crystal; system; theory; average bond distance of Be to its bonded neighbors [Å]
polar o-HfO2 with 3.12% of the cations replaced by Be and 1.56% of the O sites left vacant as compensation; (111) film at +2% biaxial strain, one quasi-random Hf31BeO63 cell; r2SCAN+rVV10; 1.562